Computed values

interstitial H in amorphous In-Si oxide (In:Si = 5:1), mean over samples, Fermi level at the conduction band minimum, against ½H2 / HISS (remark: a learned potential made the glass; the activation energy is too high, to judge by measurements on In-Ga-Zn oxides) / combined formation (lowest) and long-range migration energy, E_f + E_b, in the +1 charge state: 0.44 eV
interstitial H in amorphous In-Al-Zn oxide (In:Al:Zn = 3:1:2), 154-atom sample no. 6, Fermi level at the conduction band minimum, against ½H2 / HSE06 hybrid DFT (remark: a learned potential made the glass; the activation energy is too high, to judge by measurements on In-Ga-Zn oxides) / combined formation (lowest) and long-range migration energy, E_f + E_b, in the +1 charge state: 0.16 eV
interstitial H in amorphous In-Sn-Zn oxide (In:Sn:Zn = 4:1:1), 150-atom sample no. 1, Fermi level at the conduction band minimum, against ½H2 / r2SCAN meta-GGA (remark: a learned potential made the glass; the activation energy is too high, to judge by measurements on In-Ga-Zn oxides) / combined formation (lowest) and long-range migration energy, E_f + E_b, in the +1 charge state: -0.36 eV
interstitial H in amorphous In-Mg oxide (In:Mg = 5:1), 145-atom sample no. 1, Fermi level at the conduction band minimum, against ½H2 / HSE06 hybrid DFT (remark: a learned potential made the glass; the activation energy is too high, to judge by measurements on In-Ga-Zn oxides) / combined formation (lowest) and long-range migration energy, E_f + E_b, in the +1 charge state: -0.11 eV
interstitial H in amorphous In-Ga-Sn-Zn oxide (In:Ga:Sn:Zn = 2:1:1:2), 145-atom sample no. 3, Fermi level at the conduction band minimum, against ½H2 / HSE06 hybrid DFT (remark: a learned potential made the glass; the activation energy is too high, to judge by measurements on In-Ga-Zn oxides) / combined formation (lowest) and long-range migration energy, E_f + E_b, in the +1 charge state: 0.11 eV
interstitial H in amorphous InGaZnO4 (cooled at 270 K/ps), mean over samples, Fermi level at the conduction band minimum, against ½H2 / HISS (remark: a learned potential made the glass; the activation energy is too high, to judge by measurements) / combined formation (lowest) and long-range migration energy, E_f + E_b, in the +1 charge state: 0.55 eV
H interstitial defect in amorphous SnO2, 156-atom sample no. 6, Fermi level at the conduction band minimum, against ½H2 / r2SCAN meta-GGA (remark: a learned potential made the glass; the activation energy is too high, to judge by measurements on In-Ga-Zn oxides) / combined formation (lowest) and long-range migration energy, E_f + E_b, in the +1 charge state: -0.72 eV
amorphous indium gallium oxide (In:Ga = 1:1 in atomic ratio) with interstitial hydrogen, 180-atom sample no. 5, Fermi level at the conduction band minimum, against ½H2 / r2SCAN meta-GGA (remark: a learned potential made the glass; the activation energy is too high, to judge by measurements) / combined formation (lowest) and long-range migration energy, E_f + E_b, in the +1 charge state: 0.06 eV
interstitial H in amorphous Sn-Zn oxide (Sn:Zn = 1:2), 154-atom sample no. 2, Fermi level at the conduction band minimum, against ½H2 / DD-PBE0 (remark: a learned potential made the glass; the activation energy is too high, to judge by measurements on In-Ga-Zn oxides) / combined formation (lowest) and long-range migration energy, E_f + E_b, in the +1 charge state: 0.45 eV
amorphous indium gallium zinc oxide (In:Ga:Zn = 1:4:1 in atomic ratio) with interstitial hydrogen, 174-atom sample no. 8, Fermi level at the conduction band minimum, against ½H2 / HISS (remark: a learned potential made the glass; the activation energy is too high, to judge by measurements) / combined formation (lowest) and long-range migration energy, E_f + E_b, in the +1 charge state: 1.13 eV
amorphous indium zinc oxide (In:Zn = 1:2 in atomic ratio) with interstitial hydrogen, 156-atom sample no. 2, Fermi level at the conduction band minimum, against ½H2 / HSE06 hybrid DFT (remark: a learned potential made the glass; the activation energy is too high, to judge by measurements; corrected for the glass's own relaxation) / combined formation (lowest) and long-range migration energy, E_f + E_b, in the +1 charge state: -0.05 eV
interstitial H in amorphous Sn-Zn oxide (Sn:Zn = 1:1), 155-atom sample no. 6, Fermi level at the conduction band minimum, against ½H2 / HSE06 (relaxed in HSE06) (remark: a learned potential made the glass; the activation energy is too high, to judge by measurements on In-Ga-Zn oxides) / combined formation (lowest) and long-range migration energy, E_f + E_b, in the +1 charge state: 0.06 eV
interstitial H in amorphous In-Sn-Zn oxide (In:Sn:Zn = 1:1:1), 150-atom sample no. 6, Fermi level at the conduction band minimum, against ½H2 / DD-PBE0 (remark: a learned potential made the glass; the activation energy is too high, to judge by measurements on In-Ga-Zn oxides) / combined formation (lowest) and long-range migration energy, E_f + E_b, in the +1 charge state: 0.38 eV
interstitial H in amorphous In-Hf-Zn oxide (In:Hf:Zn = 3:1:2), mean over samples, Fermi level at the conduction band minimum, against ½H2 / DD-PBE0 (remark: a learned potential made the glass; the activation energy is too high, to judge by measurements on In-Ga-Zn oxides) / combined formation (lowest) and long-range migration energy, E_f + E_b, in the +1 charge state: 0.75 eV